Within r2SCAN+U, monoclinic Li3CrV2O6 [C2/m, #12] is found to have a net magnetic moment μ of 0.00 μB per atom.
trigonal Rb2IrF6 [P-3m1, #164] was studied in r²SCAN, where its shear modulus of elasticity equals 13 GPa and its modulus of elasticity equals 35 GPa.
A (031)-oriented surface of orthorhombic Ca3Au [Pnma, #62] was studied in r²SCAN, where its specific surface energy equals 0.53 J/m².
Within r²SCAN, orthorhombic BaYCuSe3 [Cmcm, #63] is found to have a cell volume per atom of 25.9 Å³ per atom.
A (100)-oriented surface of tetragonal Al8Ge [I4/mmm, #139] (slab: large) was studied in r²SCAN, where its E_ads(F) from r2SCAN equals -1.763 eV.
A (011)-oriented surface of orthorhombic CuMnZrS4 [Imma, #74] was studied in RPBE, where its RPBE ΔE_ads(*N) equals 0.94 eV.
The (001) surface of Rb2Sn3O7 [Pnma] was studied in band alignment in G0W0 (on r2SCAN's bands), where its IP (G0W0, most stable surface) equals 6.70 eV and its electron affinity from one-shot GW equals 2.54 eV.
Within r2SCAN+rVV10, the (101) surface of PdSnSe2 [Pmn21] is found to have a specific surface energy of 0.55 J/m².
orthorhombic Sc4SeS3 [Cmmm, #65] was studied in r²SCAN, where its cell volume per atom equals 18.4 Å³ per atom.
Within r²SCAN, orthorhombic PbTi2O6 [Pbcn, #60] is found to have a net magnetic moment μ of 0.00 μB per atom.
A dilute Ag solute in TaRu7 [P-6m2] was studied in r²SCAN, where its dilute heat of solution of Ag equals 1.31 eV, its Ag solution enthalpy at saturation equals 1.31 eV and its change in crystal volume on incorporating a single silver impurity equals 2.7 Å³.
PbGeO4 [I41/a] was studied in HSE, where its calculated bandgap energy equals 1.22 eV.